{"compound": "Li4ClF3", "space_group": "Pm-3m", "method": "GGA-PBEsol", "remark": "doubtful: the cell and its end members may not have kept one structure", "ΔH_mix relative to LiCl (Fm-3m) and LiF (Fm-3m) [meV/atom]": 163.1}
{"compound": "Li4Cl3F", "space_group": "Pm-3m", "method": "LAK", "remark": "doubtful: the cell and its end members may not have kept one structure", "ΔH_mix relative to LiCl (Fm-3m) and LiF (Fm-3m) [meV/atom]": 125.2}